Calculated properties

Task: estimate the detailed balance with unit sticking on r²SCAN+rVV10//rev-vdW-DF2 result for the BHBr2/Mo(321) adsorption system (remark: the same calculation in rev-vdW-DF2 missed its lab check on binding energies).
Answer: log10(kd/s⁻¹) for desorption at 200 °C -16.5, log10(kd/s⁻¹) for desorption at 300 °C -10.7 and log10(kd/s⁻¹) for desorption at 400 °C -6.7

Q: What does detailed balance with unit sticking on rev-vdW-DF2 give for SiHI3 adspecies on the Si termination of tetragonal MoSi2(112) (remark: this method missed its lab check on binding energies; a pose with a barely broken bond is lower; some starts fell apart, so it may be short-lived)?
A: The log10(kd/s⁻¹) for desorption at 200 °C is 9.7, the log10(kd/s⁻¹) for desorption at 300 °C is 11.0 and the log10(kd/s⁻¹) for desorption at 400 °C is 11.8.

Q: What does detailed balance with unit sticking on r²SCAN+rVV10//rev-vdW-DF2 give for cyclic CH2CH2CH2CHCH adsorbed on the Ru(0001) surface (remark: the same calculation in rev-vdW-DF2 missed its lab check on binding energies)?
A: The log10(kd/s⁻¹) for desorption at 200 °C is -2.0, the log10(kd/s⁻¹) for desorption at 300 °C is 1.4 and the log10(kd/s⁻¹) for desorption at 400 °C is 3.8.